First-principles data

formula & space group & theory & θ$_{D}$ from the mean sound velocity [K] \\
\hline
monoclinic AgZnInS$_{3}$ & #8 & GGA-PBEsol & 249.3 \\